DFT results

* Y2AsSe in P4/mmm: r2SCAN reflectivity at 450 nm 26 %, reflectivity at 550 nm 21 %, reflectivity at 633 nm 15 %, reflectivity at 650 nm 13 %